Calculated properties

[r²SCAN+rVV10] a-ZrF4, top Zr atom (originally bonded to 6 F) carrying 1 PMe3, 1.39 nm² slab cell (remark: one site of one small amorphous model): Zr Bader charge = 2.78 e, summed ligand Bader charge = 0.28 e, outward shift of the Zr atom = 0.04 angstrom, minimum Zr-surface bond length = 2.05 angstrom, N_b(Zr–surface), remaining = 5
[r²SCAN ΔSCF on r²SCAN+rVV10 geometries] α-cristobalite SiO2(101) with 4.9 single silanols per nm², O atom (in C4H12NO3Si; bonded to 2 O) of the adsorbed product of the step O-SiMe2(NMe2)* + O3 → O-SiMe(NMe2)(OOOMe)* (earlier: SiMe2(NMe2)2 binds at O-H and loses NMe2 as HNMe2), coverage 0.61 per nm² (remark: its lab check passed, but had no case like this; the product may have lower forms; less sure, as electrons probably drifted into a level that the hole pulls down): binding energy E_b of the oxygen 1s level with respect to the vacuum level of the surface without adsorbates (calibrated to one measured line) = 539.98 eV, O 1s binding energy shift relative to the substrate peak = 2.01 eV, final-state contribution to the O 1s core-level shift relative to the substrate peak = -0.76 eV
[DD-PBE0 on HSE06 geometries] β-Ga2O3 (space group C2/m), calcium–chlorine defect pair (Ca(Ga)–Cl(O)), charge +2, spin 1, on the Ga site with 4 O at a mean 1.84 Å and the O site with 3 Ga at a mean 1.91 Å, about C1 symmetry, nucleus: O with 2 Ga at 1.89 to 2.00 Å and 1 Ca at 2.18 Å, with the most spin: isotropic hyperfine parameter a for ¹⁷O = -27.2 MHz, A_dip(¹⁷O) (A∥ = A_iso + 2A_dip) = -63.5 MHz, ¹⁷O quadrupole coupling constant = -13.5 MHz, ∫(ρ↑ − ρ↓) dV over the atom's Voronoi cell = 0.838 electrons
[DFT (r2SCAN)] S at the Σ3 (111)[1-10] symmetric tilt grain boundary in bcc W, one solute atom per 0.70 nm² (remark: not checked against measurements): free surface segregation energy E_seg (bulk W substitutional reference, most stable site on either fracture surface, exothermic negative) = -5.34 eV
[rev-vdW-DF2] EtCpH/Rh(100), EtCpH: 1-ethylcyclopentadiene (remark: this method missed its lab check on binding energies): ΔG_ads (harmonic approximation, 200 °C, 10 Pa) = -1.29 eV, ΔG_ads (harmonic approximation, 300 °C, 10 Pa) = -1.00 eV, ΔG_ads (harmonic approximation, 400 °C, 10 Pa) = -0.71 eV
[r²SCAN-D4//ωB97X-D3(BJ)] ligand redistribution WOF4(g) + Al(C2H5)3(g) → WO(C2H5)F3(g) + Al(C2H5)2F(g) (remark: not checked against measurements): relative enthalpy ΔH of the singlet TS in step 2 of 2 at 298 K (separated reactants as zero) = -60.1 kJ/mol
[rev-vdW-DF2//r²SCAN+rVV10] H-terminated Ge(001)-(2×1) except at the reaction site, reaction BCl3(g) → BCl2* + Cl* (dissociative adsorption; BCl2 goes to the Ge atom and Cl to the Sn atom) at the two atoms of one dimer (bare Ge and bare Sn), in-plane supercell area 2.56 nm² (remark: not checked against measurements): adsorption energy before reaction, E(adsorbed) − E(separated) = -0.52 eV, reaction energy relative to the separated reactants = -1.08 eV
[PBE0-D3(BJ) on a saddle from the learned potential OrbMol-v2] ligand redistribution IrHF5(g) + BH3(g) → IrH2F4(g) + BH2F(g) (remark: not checked against measurements; DFT didn't confirm this saddle; strong spin-orbit coupling is left out): relative electronic energy of the doublet TS (separated reactants = 0) = 41.2 kJ/mol
[r²SCAN ΔSCF on r²SCAN+rVV10 geometries] (0001)-oriented AlN with three-quarters of a monolayer of fluorine atoms, referenced to the topmost aluminum layer, surface Al atom (bonded to 3 N and F; 1.8 Å below the adsorbate-free surface's top heavy atom; one of 2 alike) beside reacted HBr (split into Br (on Al) and H (on F)), adsorbate coverage of 1.00 per nm² (remark: its lab check passed, but had no case like this; the slab has an unscreened polarization field; the slab's own field lowers the top's lines by roughly 0.55 eV against the substrate's; other products may be lower): Al 2p3/2 binding energy shift relative to the substrate peak = 0.96 eV, initial-state term of ΔE_B(Al 2p3/2) relative to the substrate line = 0.68 eV
[RPBE on r²SCAN geometries] AuAl2 (space group Fm-3m), rhenium-for-aluminum substitution (Re(Al)), chemical potentials bounded by the elemental phases or spontaneous vacancy formation, competing compounds not considered (remark: not checked against measurements; a moment differs between the k-meshes): dissolution energy of Re from bulk Re (Au-rich) = 2.67 eV, dissolution energy of Re from bulk Re (Al-rich) = 3.30 eV
[HSE06 on r²SCAN geometries] a-In–Ga–Zn–O with cation ratio In:Ga:Zn = 1:2:1, O atom (of a hydroxyl; neighbours Ga at 1.89 Å (which has 5 O), Zn at 2.00 Å (4 O); H at 0.976 Å; 0.98 Å from the defect) at interstitial H (charge +1; as a hydroxyl; nearest metals Ga at 2.4 Å, Zn at 2.6 Å, Ga at 2.7 Å, Ga at 3.3 Å and In at 3.4 Å) (remark: such values missed their lab check; a learned potential made the glass; the sign means little, as η is near 1): NQCC C_Q for ¹⁷O = -6.12 MHz, EFG asymmetry parameter η = 0.94
[r²SCAN+rVV10] Si0.5Ge0.5(100)-(2×1) with the dangling bond of every dimer atom saturated by one H, In atom (in Cl3In; bonded to 3 Cl, and to Ge of the surface) of reacted InCl3 (inserted into a surface Ge-Si bond), adsorbate coverage of 0.82 per nm² (remark: one random arrangement of the alloy; other products may be lower): shortest In-Cl bond distance = 2.34 angstrom, largest bond length d(In–Cl) = 2.74 angstrom, adsorbate–substrate bond distance d(In–Ge) = 2.58 angstrom, height above the topmost non-hydrogen atom of the adsorbate-free surface = 2.4 angstrom
[r²SCAN-D4//ωB97X-D3(BJ)] reactant complex of the gas-phase ligand exchange BH(CH3)2 + BH3 → BH2CH3 + BH2CH3, spin-zero state (remark: not checked against measurements): ΔH_298 with respect to the isolated reactants = -153.5 kJ/mol
[transition-state theory with Eckart tunneling on PW6B95-D3(BJ)//ωB97X-D3(BJ)] homogeneous gas-phase ligand exchange Hf(N(CH3)2)4 + SiH2I2 → Hf(N(CH3)2)3I + SiH2IN(CH3)2 (remark: not checked against measurements; overstated, as the saddle lies below the reactants): log₁₀[k_∞(100 °C)/(cm³ molec⁻¹ s⁻¹)] = -13.8, log₁₀[k_∞(200 °C)/(cm³ molec⁻¹ s⁻¹)] = -14.5, log₁₀[k_∞(300 °C)/(cm³ molec⁻¹ s⁻¹)] = -14.9, log₁₀[k_∞(400 °C)/(cm³ molec⁻¹ s⁻¹)] = -15.2
[optB86b-vdW on r²SCAN geometries] HfB2 (space group P6/mmm), nickel-for-boron substitution (Ni(B)), chemical potentials bounded by the elemental phases or spontaneous vacancy formation, competing compounds not considered (remark: not checked against measurements; may not be converged with the cell's size): dissolution energy of Ni from bulk Ni (Hf-rich) = 0.33 eV, dissolution energy of Ni from bulk Ni (B-rich) = 1.89 eV
[RPBE//r²SCAN+rVV10] rearranged form of amorphous Si3N4 with F and NH, after replacing 1.7 N per nm² by 3 F each, reaction N(surface) + 3 HF(g) → 3 F(surface) + NH3(g), 1.16 nm² cell (remark: not checked against measurements; a rebuilt layer, which a real surface needn't reach; its edge-sharing tetrahedra may be unusually reactive; one patch of a glass that a learned potential made): ΔE_r averaged over the coverage interval starting at 0.9 nm⁻² and ending at this coverage = -4.29 eV
[DFT (r2SCAN)] amorphous Ga-Zn oxide (Ga:Zn = 1:1), O atom (bonded to 2 Ga and 2 Zn; to 2 Ga and 1 Zn without the defect; 2.91 Å from the defect) at an O vacancy holding two H (charge +2; as one H on metal and a hydroxyl; the missing O was bonded to 2 Ga and 1 Zn; nearest metals Ga at 1.5 Å, Zn at 2.4 Å, Ga at 2.5 Å, Zn at 3.1 Å and Zn at 3.3 Å) (remark: not checked against measurements; a learned potential made the glass; without the cell's charged background, about 0.2 eV higher per unit of positive charge; with the core hole its sign may differ): O 1s BE shift (initial state only) vs. mean O BE of the defect-free film = 0.22 eV, initial-state ΔBE(O 1s) vs. the same atom without the defect = 0.67 eV
[rev-vdW-DF2] cyclo[C(CHCH3)CHCHCHCH] adsorbed on Ru/Si-terminated CsCl-type RuSi(110) precovered with 12.3 Si per nm², slab cell with a surface area of 0.97 nm²: shortest C-Si distance (adsorbate C, surface Si) = 1.93 angstrom, r_max(C–C), adsorbate-internal bonds = 1.54 angstrom
[RPBE] isolated Co adatom on Ag(110) (remark: the same calculation in r2SCAN+rVV10 missed its lab check on barriers; the adatom is metastable, as it's lower once it enters or rearranges the surface): ΔE_hop, easy direction = 0.274 eV, hopping diffusion barrier along the second easiest direction = 1.080 eV, exchange diffusion barrier with a surface atom = 0.226 eV
[r²SCAN+rVV10//rev-vdW-DF2] Mo((CH3)3CN)2(N(CH3)2)2 adsorbed on Si-terminated tetragonal MoSi2(112) precovered with 2.4 N(CH3)2 per nm², 1.65 nm² cell (remark: the same calculation in rev-vdW-DF2 missed its lab check on clean surfaces; it binds differently on the clean surface): E_ads − E_ads(clean surface), positive if weaker = 0.79 eV
[PBEsol (partly with r²SCAN force constants) + T-matrix and Boltzmann transport] ZnInGaO4 (space group R3m), hafnium-for-gallium substitution (Hf(Ga)), ordered model, q = +1, n_def = 1×10²⁰ cm⁻³, without phonon-carrier scattering (remark: the same calculation in r2SCAN missed its lab check on dopants that give free carriers; the defect's scattering is probably a little low; the real, disordered material conducts heat much less well): average phonon-defect relaxation rate 1/τ at 3 THz, force-constant change only = 31 ns⁻¹
[RPBE on rescaled r²SCAN geometries] Ti (space group P63/mmc), free-standing 0.76 nm thick (10-10) film, 6 atomic layers, both faces Ti-terminated and cut 0.85 Å above the next layer, 300 K, current along [1-210] (remark: not checked against measurements; a lower magnetic state may have been missed; the relaxation wasn't fully converged; functionals differ widely on its moments): ballistic conductance normalised to width = 8.49 G₀/nm, specific ballistic conductance G_b/A = 0.853 ×10¹⁵ S/m², ballistic conductance per unit area relative to bulk = 1.38, conductivity normalised by its bulk value at the same constant τ = 1.12, relative contribution of the majority spin channel to the total ballistic conductance = 64 %
[PBE0-D3(BJ)/SMD//B3LYP-D4] NH3-mediated Al–N bond scission in the AlN model cluster Al(OH)2(H2O)-NHAl(OH)2(H2O) in water, plus 3 explicit H2O, etchant conc. 1 M, route beginning with attachment of the incoming group to the metal (remark: this method missed its lab check; the change with temperature is unreliable; the metal has fewer neighbors than in many solids, so may react far more easily than its film; the metal may hold too few waters; ωB97M-V's barriers on metals are below measured ones; forms with a further bridge, which can be much lower, were left out): base-10 logarithm of the per-bond Eyring rate in s⁻¹ at 80 °C and an etchant concentration of 1 mol L⁻¹ = 3.2
[DD-RSH-CAM] ordered GeSe0.75S0.25 (space group P-1), niobium-for-germanium substitution (Nb(Ge)), ordered alloy, Wyckoff position 2i with 1 S and 2 Se neighbors at an average distance of 2.53 Å: shortest Nb–S bond length, q = +2 = 2.38 angstrom, displacement of Nb from the lattice site in charge state +2 = 0.47 angstrom, shortest Nb–S bond length, q = +1 = 2.49 angstrom, displacement of Nb from the lattice site in charge state +1 = 0.52 angstrom, shortest Nb–S bond length, q = 0 = 2.53 angstrom, displacement of Nb from the lattice site in charge state 0 = 0.74 angstrom